DFT results

1. MgSb3Te2 (space group P-3m1): r²SCAN+rVV10 bulk modulus B_0 56 GPa
2. Ni4Be8Si (space group I4/m): r2SCAN meta-GGA bulk modulus B_0 174 GPa
3. MgIn5Ga (space group Pbcm): r2SCAN meta-GGA bulk modulus B_0 44 GPa
4. K2Na4AlO3 (space group P-1): r2SCAN meta-GGA bulk modulus B_0 8 GPa
5. Y4CdMo3O16 (space group P2/c): r2SCAN meta-GGA bulk modulus B_0 99 GPa
6. Mg2HfIr2Au (space group P4/mmm): DFT (PBEsol) bulk modulus B_0 135 GPa
7. PrScPt4 (space group F-43m): r2SCAN meta-GGA bulk modulus B_0 169 GPa
8. CuSiO3 (space group Pnma): r²SCAN+U bulk modulus B_0 160 GPa
9. Y3As2Se (space group Immm): r²SCAN+rVV10 bulk modulus B_0 85 GPa
10. Fe7TaO12 (space group P1): r2SCAN meta-GGA bulk modulus B_0 191 GPa
11. Ca2V2O7 (space group P-1): r²SCAN+U bulk modulus B_0 48 GPa
12. Dy2CdTe4 (space group Fd-3m): r²SCAN+rVV10 bulk modulus B_0 47 GPa
13. CsNi2CoO6 (space group P-31m): r²SCAN+U+rVV10 bulk modulus B_0 77 GPa
14. In6Ga4Te25 (space group I-4): r²SCAN+rVV10 bulk modulus B_0 23 GPa
15. Nb2Mo2SiC3 (space group P63/mmc): r2SCAN meta-GGA bulk modulus B_0 264 GPa
16. TiS3 (space group P21/m): r²SCAN+rVV10 bulk modulus B_0 44 GPa